Computed values

Within HSE, a neutral carbon interstitial defect in tetragonal Mo₂V (I4/mmm) (cell size N_atoms = 27) is found to have an electronic density of states near the Fermi level (within about 0.4 eV) of 0.391 states/eV per atom.
monoclinic Ga₃In₂Mg₃ (C2/m) was studied in GGA-PBEsol, where its electronic density of states near the Fermi level (within about 0.4 eV) equals 0.388 states/eV per atom.
tetragonal Al₃Co₄Ge₄Si (I-42m) was studied in vdW-DF3-opt2, where its electronic density of states near the Fermi level (within about 0.4 eV) equals 0.626 states/eV per atom and its formation energy referenced to the P4/nmm phases of CoSiGe and CoAlGe equals -1.741 meV atom⁻¹.
Within HSEsol, orthorhombic Ge₂Sc₇Te₂ (Imm2) is found to have an electronic density of states near the Fermi level (within about 0.4 eV) of 0.628 states/eV per atom.
Within GGA-PBEsol, monoclinic Al₃C₃Hf₄Ta₂ (C2/c) is found to have an electronic density of states near the Fermi level (within about 0.4 eV) of 0.324 states/eV per atom.
A neutral missing sulfur atom (site 4 of 5) in trigonal ordered TiMoS₂.₅Te₁.₅ (P3m1) (cell size N_atoms = 36) was studied in HSE, where its electronic density of states near the Fermi level (within about 0.4 eV) equals 0.245 states/eV per atom.
Within SOGGA, a neutral missing gallium atom (next to 8 Ga, 2 Sr and 2 Zn) in triclinic Ga₉SrZn₃ (P-1) (cell size N_atoms = 26) is found to have an electronic density of states near the Fermi level (within about 0.4 eV) of 0.360 states/eV per atom.
Within GGA-PBEsol, substitutional aluminum on the gallium site in tetragonal Ca₃Cu₄Ga₄ (I-42m) (site fraction 1/12) is found to have an electronic density of states near the Fermi level (within about 0.4 eV) of 0.465 states/eV per atom.
Within GGA-PBEsol, substitutional boron on the carbon site (site 1 of 2) in monoclinic C₃Hf₈N₄ (C2/m) (site fraction 1/6) is found to have an electronic density of states near the Fermi level (within about 0.4 eV) of 0.229 states/eV per atom.
Within DFT-LDA, substitutional sulfur on the oxygen site in orthorhombic AuFe₃O (Cmcm) (site fraction 1/6) is found to have an electronic density of states near the Fermi level (within about 0.4 eV) of 0.803 states/eV per atom, a spin polarization near the Fermi level of -52.95 %, a net spin magnetic moment per cell of 52.1 Bohr magnetons and a maximum local spin moment of 2.953 Bohr magnetons.
Substitutional tin on the iridium site in Cu3Au-type Ir₃Nb (site fraction 1/24) was studied in GGA-PBEsol, where its electronic density of states near the Fermi level (within about 0.4 eV) equals 0.419 states/eV per atom.
Within rev-vdW-DF2, tetragonal Al₅S₈Zn (I-4m2) is found to have an electronic density of states near the Fermi level (within about 0.4 eV) of 0.170 states/eV per atom.
Zr substituting for Co in Co2FeSi (Fm-3m) (1 in 16) was studied in OFR2, where its electronic density of states near the Fermi level (within about 0.4 eV) equals 0.776 states/eV per atom, its spin polarization near the Fermi level equals -50.15 %, its net spin magnetic moment per cell equals 41.73 Bohr magnetons and its maximum local spin moment equals 2.920 Bohr magnetons.
cubic GaIn₈Pt₃ (Pm-3m) was studied in optB88-vdW, where its electronic density of states near the Fermi level (within about 0.4 eV) equals 0.344 states/eV per atom.
Substitutional gold on the copper site in rhombohedral CuRh₃Y₂ (R-3m) (25% Au doping) was studied in r²SCAN, where its electronic density of states near the Fermi level (within about 0.4 eV) equals 0.701 states/eV per atom.
Within r²SCAN, a neutral Zn vacancy (next to 2 Ni and 8 Zn) in YNiZn11 (P-1) (26-atom cell) is found to have an electronic density of states near the Fermi level (within about 0.4 eV) of 0.379 states/eV per atom.